* Sc-site Si at the [001] symmetric tilt Σ5 (310) boundary in the L1₂ intermetallic Al$_{3}$Sc, most stable site, one solute atom per 1.06 nm²: r²SCAN shortest Si-Al distance from the solute 2.65 Å, shortest Si-Sc distance from the solute 2.68 Å, Bader charge of the Si solute -1.96 e, Voronoi volume of the Si solute 16.3 Å³